{"compound": "silver diffusion in the Cu lattice", "method": "r2SCAN+rVV10", "remark": "the same calculation in r2SCAN missed its lab check", "Ag–V pair migration energy (Cu sites) [eV]": 0.82}